amorphous indium gallium zinc oxide with an atomic ratio of In:Ga:Zn = 3:1:1, O atom (bonded to 2 In and 1 Ga; 2.91 Å from the defect) at interstitial H (charge +1; as a hydroxyl; nearest metals Zn at 2.2 Å, In at 2.4 Å, In at 2.6 Å, Ga at 2.6 Å and In at 2.9 Å) by LAK on r²SCAN geometries (remark: such values missed their lab check; a learned potential made the glass) → quadrupole coupling C_Q of ¹⁷O 3.46 MHz
amorphous indium gallium zinc oxide with an atomic ratio of In:Ga:Zn = 4:1:1, nearest metal to an H on metal at an O vacancy holding one H (charge -1; with two electrons trapped on metals) by LAK ΔSCF on r²SCAN geometries (remark: not checked against measurements; a learned potential made the glass; most sites may ionize in a larger cell; some sites aren't minima in HSE06; some sites include a lasting rearrangement of the glass; most sites are probably less stable than at charge +1) → scatter (1σ) of the core-level In 3d binding-energy shift (over 13 sites where that is In) 0.17 eV
antipolar Pbca phase of Hf0.5Zr0.5O2 with Al and Ta substituted on 6.25% and 6.25% of the cation sites, respectively, lattice-matched to the polar phase's (001) plane under -2% biaxial strain, own minimum-energy orientation, cation disorder from a single Hf14Zr14Al2Ta2O64 SQS by PBEsol (remark: not checked against measurements) → computed band gap (counting any defect levels) 3.57 eV
amorphous HfO2 with 6.7 F per nm², surface O atom (bonded to 2 Hf, and to O of the adsorbate; 2.3 Å below the adsorbate-free surface's top heavy atom) beside adsorbed atomic O, coverage 0.84 per nm² by r²SCAN ΔSCF on r²SCAN+rVV10 geometries (remark: its lab check passed, but had no case like this; one small patch, and a learned potential made the glass; the surface is metastable, as it has a lower form; a bond of the surface opens) → initial-state part of the O 1s shift (relative to the substrate's own line) 2.08 eV